Computed values

When the reaction Ru(dmbd)(CO)3 → Ru(dmbd)(CO)2* + CO (Ru(dmbd)(CO)3 = tricarbonyl(2,3-dimethylbutadiene)ruthenium) on hydroxylated m-ZrO2(-111) slab carrying 4.5 bridging OH per nm² (A = 1.33 nm², P = 10 Pa) is calculated with transition-state theory on HSE06-D3(BJ)//r²SCAN+rVV10 (remark: r2SCAN+rVV10 missed its lab check on sticking probabilities), the Arrhenius activation energy of the reaction from the adsorbed state at 250 °C is 1.56 eV, the log k (base 10, k in s⁻¹) for the surface reaction from the adsorbed state at 250 °C is -3.0, the lg(k_rev/s⁻¹), T = 250 °C is 9.9 and the log10 of the reactive sticking probability at 250 °C is -11.2.